{"compound": "bare monoclinic HfO2(-111)", "system": "N atom (bonded to 2 C and Sn; one of 2 alike) of intact adsorbed Sn(NMe2)4, coverage 0.76 per nm²", "method": "r²SCAN on r²SCAN+rVV10 geometries", "Bader charge on N in the ground state [e]": -1.30, "Bader charge of N with the core hole (hole charge included) [e]": -1.21, "adsorbate Bader electron gain in the core-hole state (overstates charge transfer)": 0.16, "initial-state N 1s CLS range over like atoms (max − min) [eV]": 0.14}
{"compound": "wurtzite GaN", "space_group": "P63mc", "system": "Al on Ga's site next to Sn on Ga's site, charge +1", "method": "r2SCAN", "net Bader charge of one nitrogen atom located 3.5 Å from the centre of the defect [e]": -1.60, "Ga Bader charge (mean of 2 atoms, 3.5 Å from defect centre) [e]": 1.62, "net Bader charge of one nitrogen atom located 3.6 Å from the centre of the defect [e]": -1.62, "Ga Bader charge (mean of 4 atoms, 4.2 Å from defect centre) [e]": 1.62, "net Bader charge of one gallium atom located 4.7 Å from the centre of the defect [e]": 1.62}
{"compound": "w-AlN", "system": "substitutional calcium on the aluminum site paired with substitutional oxygen on the nitrogen site, in the q = 0 charge state", "method": "r2SCAN", "N Bader charge (mean of 2 atoms, 3.5 Å from defect centre) [e]": -2.40, "N Bader charge (mean of 2 atoms, 3.8 Å from defect centre) [e]": -2.40, "net Bader charge of one aluminum atom located 4.2 Å from the centre of the defect [e]": 2.40}
{"compound": "h-BN", "space_group": "P6₃/mmc, #194", "system": "nitrogen antisite on the boron site paired with substitutional oxygen on the nitrogen site, expt. lattice, Q = +1", "method": "r2SCAN", "N Bader charge (mean of 2 atoms, 3.2 Å from defect centre) [e]": -2.22, "B Bader charge (mean of 2 atoms, 3.3 Å from defect centre) [e]": 2.21, "net Bader charge of one boron atom located 3.4 Å from the centre of the defect [e]": 2.23, "net Bader charge of one boron atom located 3.6 Å from the centre of the defect [e]": 2.22}
{"compound": "F-terminated Si(100)-(2×1) (one F per dimer atom)", "system": "N atom (in C9H17N2Zr; bonded to 2 C and Zr; one of 2 alike) of reacted ZrCp(NMe2)3 (split into C9H17FN2Zr (with F from the slab, on F) and C2H6N (on Si)), adsorbed at an areal density of 0.85/nm²", "method": "r²SCAN on r²SCAN+rVV10 geometries", "remark": "other products may be lower", "Bader charge on N in the ground state [e]": -1.28, "Bader charge of N with the core hole (hole charge included) [e]": -1.21, "adsorbate Bader electron gain in the core-hole state (overstates charge transfer)": 0.13, "initial-state N 1s CLS range over like atoms (max − min) [eV]": 0.32}
{"compound": "TiN(111), with a full layer of NH in the places of the next N", "system": "N atom (bonded to 2 H, and to Ti of the surface) of intact adsorbed NH2, coverage 1.08 per nm²", "method": "r²SCAN on r²SCAN+rVV10 geometries", "remark": "an idealized termination; at best metastable, as a reacted form is lower; a bond of the surface opens", "Bader charge on N in the ground state [e]": -1.39}
{"compound": "Mo(110), with half a layer of O in threefold hollows (2×1)", "system": "N atom (bonded to 2 C and Hf, and to Mo of the surface; one of 2 alike) of intact adsorbed Hf(NEtMe)4, coverage 0.55 per nm²", "method": "r²SCAN on r²SCAN+rVV10 geometries", "remark": "at best metastable, as a reacted form is lower", "Bader charge on N in the ground state [e]": -1.20, "Bader charge of N with the core hole (hole charge included) [e]": -1.18, "adsorbate Bader electron gain in the core-hole state (overstates charge transfer)": 0.51}
{"compound": "bare (0001) face of beta-Si₃N₄", "system": "surface N atom (bonded to 3 Si, and to Ta of the adsorbate; level with the adsorbate-free surface's top heavy atom) beside intact adsorbed Ta(NtBu)(NEt2)3, adsorbed at an areal density of 0.67/nm²", "method": "r²SCAN on r²SCAN+rVV10 geometries", "remark": "the surface is metastable, as it has a lower form", "Bader charge on N in the ground state [e]": -2.27, "Bader charge of N with the core hole (hole charge included) [e]": -1.74}